Computed values

A neutral Li interstitial in Hf2Zr2S5Se3 (P3m1) (36-atom cell) was studied in r2SCAN+D3(BJ)-ATM (remark: doubtful), where its net spin magnetization integrated over the cell equals 0.250 μB and its largest atomic spin magnetic moment equals 0.026 μB.